Computed values

* 3C-SiC (F-43m), Au substituting for C (AuC), in the q = +3 charge state: DFT-r2SCAN off-centre shift of gold relative to the lattice site 0.01 Å
* the aqueous equilibrium [Ta(HPO4)(OH)3(H2O)2] + H3PO4 ⇌ [Ta(H2PO4)2(OH)3(H2O)] + H2O, ligand, in any protonation state: phosphate: r2SCAN-D4/SMD//B3LYP-D4 with no outer waters (remark: not checked against measurements, and ωB97M-V/SMD's mean absolute error on binding constants is 8.1 log units) log_10 K (25 °C) 8.2
* Al1 N2 Ti1 (I4<sub>1</sub>/amd), migration of the Li interstitial, ordered alloy: RPBE on r2SCAN geometries (remark: not checked against measurements) activation energy for migration in the [001] direction 0.77 eV, 3D migration barrier 1.16 eV, E<sub>sol</sub> of Li at the highest saddle point (μ_Li = E<sub>bulk</sub>) 5.06 eV
* one ruthenium atom on a free-standing, defect-free graphene sheet: RPBE on r2SCAN+rVV10 geometries (remark: the same calculation in r2SCAN+rVV10 missed its lab check) maximum binding energy over all sites, relative to the free atom (positive = bound) 0.92 eV, relative energy of the permeation transition state (reference: isolated atom) 6.32 eV
* reaction SbO<sub>2</sub>Cl(g) + e⁻ → SbO<sub>2</sub>⁺(g) + Cl(g) + 2e⁻: CCSD(T)//ωB97X-D3(BJ) (remark: not checked against measurements; a ground state's spin is unsure) thermochemical onset at 0 K 12.91 eV
* the gas-phase dissociation GeMeCl2 → GeCl2 + CH3: B2GP-PLYP-D3(BJ)//ωB97X-D3(BJ) (remark: not checked against measurements) D_0 1.24 eV
* monoclinic ZrO<sub>2</sub> (P2<sub>1</sub>/c), defect pair of F substituting for O and Si substituting for Zr (FO–SiZr), most favourable atomic arrangement for each defect charge: DFT-r2SCAN (remark: its two charges lie on unlike sites or axes; not checked against measurements) E(+1/-1) - E<sub>VBM</sub> 3.97 eV, dε(+1/-1)/dP, referenced to the VBM 38 meV/GPa, pressure coefficient of E<sub>C</sub> − ε(+1/-1) -38 meV/GPa
* rutile IrO<sub>2</sub>: DFT-r2SCAN (remark: not checked against measurements) fraction of the Fermi surface area on open sheets 100 %
* amorphous InGaZnO4, Ga atom (bonded to 4 O; 3.51 Å from the defect) at interstitial H (charge +1; as a hydroxyl; nearest metals Ga at 2.5 Å, Zn at 2.5 Å, Zn at 2.5 Å, Zn at 2.6 Å and Ga at 3.0 Å): HSE06 on r2SCAN geometries (remark: such values missed their lab check; a learned potential made the glass) gallium-71 quadrupolar coupling C_Q 9.9 MHz
* MnP-type NiSi (Pnma), Sc substituting for Ni (ScNi): RPBE (remark: not checked against measurements) lowest principal value of the force dipole tensor (positive when it dilates the crystal) 12.8 eV, intermediate principal elastic dipole component (sign convention: positive = expansive) 13.5 eV, elastic dipole tensor, max. principal value (> 0 for expansion) 15.2 eV
* substitutional F on the N site at the 180° domain wall lying in the (10-10) plane of wurtzite GaN, zigzag IDB* wall, defect charge q = +2, A<sub>wall</sub> = 99 Å² per defect, flat-wall switching path: r2SCAN on r2SCAN+rVV10 geometries (remark: not checked against measurements) domain-wall motion barrier without the defect, for the same wall area 3.418 eV
* pristine TiN(100), MoCl5 adsorbed on a full inhibitor layer of trimethoxy(phenyl)silane (bound by SiPh(OMe)3 → SiC8H11O2* + CH3O*; 1.1 per nm²), lateral cell area: 1.78 nm²: optB88-vdW//r2SCAN+rVV10 (remark: not checked against measurements; its electronic state is in doubt) molecular ΔE<sub>ads</sub> (negative for binding) -6.45 eV
* the reaction SiCl2F2* → SiClF2* + Cl* on Co/Si-terminated CoSi(100): r2SCAN+rVV10//rev-vdW-DF2 (remark: not checked against measurements; an adsorbed state has a lower form, perhaps behind a barrier; the slab's lower magnetic state isn't used) reaction energy with each species adsorbed separately -1.11 eV
* isolated neutral Na–Te atom pair, lowest state found, referenced to the free atoms: scalar-relativistic LDA (remark: not checked against measurements; the basis may hold a barely bound electron too tightly) interaction energy at a separation of 0.2 Å 10186.7 eV, interaction energy at a separation of 0.4 Å 2063.3 eV
* [IrCl₆]²⁻ dianion in the aqueous phase, octahedral, S = 1/2: B3LYP-D4/C-PCM with 12 explicit outer waters average iridium–chlorine bond length 2.365 Å, H-bond count with outer waters (solute as donor) 0.00, H-bond count with outer waters (solute as acceptor) 8
* clean Si-Co-Si trilayer-terminated CoSi<sub>2</sub>(111), C atom (bonded to 3 H and Si; one of 2 alike) of intact adsorbed SiMe2(NMe2)2, θ = 0.91 nm⁻²: RPBE ΔSCF on r2SCAN+rVV10 geometries (remark: its lab check passed, but had no case like this; the hole is probably overscreened in this small cell) carbon 1s electron binding energy below the Fermi level after calibration against a single experimental peak 284.97 eV
* aqueous half-reaction [MoO3F(H2O)]⁻ + H⁺ + e⁻ ⇌ [MoOF(OH)3]⁻: ωB97M-V/SMD//B3LYP-D4 with no outer waters (remark: this method missed its lab check; the method's mean absolute error on like measurements is 0.49 V) standard electrode potential relative to the standard hydrogen electrode (SHE) 0.26 V
* interstitial B at the coincidence interface of B20 CoSi(001) with O-terminated α-quartz SiO2(0001), 1 solute per 1.54 nm², 8:7 surface unit cell match, twist angle 0°, SiO<sub>2</sub> strain 2.9% and 1.8%: DFT-PBEsol (remark: not checked against measurements; an idealized interface, with no sites tried inside the SiO2; the partner has distorted; the host has moments that may be an artifact; the interface was relaxed in a higher electronic state) E<sub>seg</sub> at the most stable site, relative to a bulk CoSi interstitial site (negative = bound) -3.91 eV
* Al1 N1, Ti substituting for Al (TiAl), defect charge +1, concentration 1e20 cm⁻³, carrier-phonon scattering not included: PBEsol (partly with r2SCAN force constants) + T-matrix and Boltzmann transport (remark: the same calculation in r2SCAN missed its lab check on dopants that give free carriers; the defect's scattering is probably a little low) κ<sub>lat</sub> perpendicular to c at 300 K 216 W/(m K), lattice thermal conductivity along the c axis at 300 K 198 W/(m K)
* Si, N interstitial (N<sub>i</sub>), charge 0, spin 1/2, about Cs symmetry, nucleus: Si with 4 Si at 2.29 to 2.36 Å, 2.29 Å from the atom with the most spin, mean of 2 alike: r2SCAN on HSE06 geometries (remark: the isotropic part lacks core polarization) Si-29 contact hyperfine constant -14.1 MHz, axial spin-dipolar term b of the ²⁹Si A-tensor (A∥ = a<sub>iso</sub> + 2b) -1.29 MHz
* titanium adatom on a free-standing trigonal-prismatic (2H) MoS<sub>2</sub> monolayer: dielectric-dependent range-separated hybrid r2SCAN (remark: such values missed their lab check) E(+2/+1) - E<sub>VBM</sub> 0.66 eV, E<sub>CBM</sub> - E(+2/+1) 2.10 eV, (+2/+1) charge transition level relative to the vacuum level -6.00 eV, E(+1/0) - E<sub>VBM</sub> 1.18 eV, E<sub>CBM</sub> - E(+1/0) 1.57 eV, (+1/0) charge transition level relative to the vacuum level -5.48 eV
* gaseous Mo(NtBu)2, name: bis(tert-butylimido)molybdenum: PBE0-D3(BJ)//ωB97X-D3(BJ) (remark: the singlet is spin-contaminated, so the true gap may differ much; a ground state's spin is unsure) E<sub>el</sub>(S = 0) − E<sub>el</sub>(S = 1) 0.08 eV
* the gas-phase dissociation InMe3(PMe3)⁺ → InMe3 + PMe3⁺: ωB97M-V//ωB97X-D3(BJ) (remark: not checked against measurements) reaction energy for dissociation at 0 K 1.28 eV
* H_i in a-In-Zn-O (In:Zn = 1:5), sample-averaged value: DFT-HSE06 (remark: a learned potential made the glass; the activation energy is too high, to judge by measurements) effective long-range hopping barrier with the deepest site as energy zero, charge +1 1.21 eV